DFT results

According to r²SCAN+U, Mn2SnF6 (space group C2/m) has an average electron effective mass of 1.20 mₑ. According to r2SCAN, KSmPdO3 (space group C2/m) has an average electron effective mass of 0.54 mₑ. According to r²SCAN+rVV10, monoclinic C11H18F3NO3 (space group P2_1/m, no. 11) has an average electron effective mass of 44.00 mₑ. According to r²SCAN+U, monoclinic Ca2CoNpO6 (space group P2_1/c, no. 14) has an average electron effective mass of 9.00 mₑ. At the r²SCAN+rVV10 level, triclinic C6H11I3N2 (space group P-1, no. 2) shows an average electron effective mass of 0.41 mₑ. According to r2SCAN, monoclinic PdV2O6 (space group C2/c, no. 15) has an average electron effective mass of 2.60 mₑ. At the r2SCAN level, orthorhombic ScGaO3 (space group Pnma, no. 62) shows an average electron effective mass of 2.00 mₑ. According to r2SCAN, orthorhombic YScS3 (space group Pnma, no. 62) has an average electron effective mass of 0.47 mₑ.